Cs2PbSe2 [P21/c] / r²SCAN+rVV10 / elastic shear modulus: 4 GPa / Young's modulus: 10 GPa
NaGaOS [Cmcm] / r²SCAN+rVV10 / ρ: 3.56 g/cc / cohesive energy (E$_{coh}$): 4.08 eV/atom